Calculated properties

With transition-state theory on r2SCAN+rVV10 (no better than guessing on published processes), we obtain for the initial uptake of tricarbonyl(trimethylenemethane)ruthenium after the inhibitor trimethoxy(propyl)silane (100 Pa; a full layer wherever it stays) on bare Ru(0001) compared with AlN(0001) (0.75 ML NH₂ and 0.25 ML NH₃ on the top-layer Al sites) (precursor pressure of 10 Pa) (remark: this method missed its lab check on sticking probabilities; first steps on ideal surfaces, not a film's selectivity; this approach missed its lab check on selectivity; uptake on AlN may be too low; uptake on Ru(0001) may be too high) a log10 of the uptake rate on Ru(0001) over that on AlN (150 °C) of 13.4, a log10 of the uptake rate on Ru(0001) over that on AlN (250 °C) of 10.6 and a log10 of the uptake rate on Ru(0001) over that on AlN (350 °C) of 8.7.